Simulation summary

unsupported (101) nanosheet comprising 8 cationic layers of orthorhombic Pca21-ZrO₂, polar axis c, with 1 HCl taken up on each face per 37 Å² cell, faces named by its polarization as cut
functional: r²SCAN+rVV10
remark: not checked against measurements; the film left that phase as it relaxed, and what it became depends on the search
mean cation Bader charge in cation layer 7 (counted from the polarization's positive face): 2.66 e
mean cation Bader charge in cation layer 8 (counted from the polarization's positive face): 2.64 e

a free-standing (101) film of 8 cation layers cut from polar orthorhombic (Pca21) HfO2, polar axis c, at +3% biaxial strain, bare
functional: r²SCAN+rVV10
remark: not checked against measurements; it may have no barrier to the lower form; only metastable
mean cation Bader charge in cation layer 7 (counted from the polarization's positive face): 2.62 e
mean cation Bader charge in cation layer 8 (counted from the polarization's positive face): 2.57 e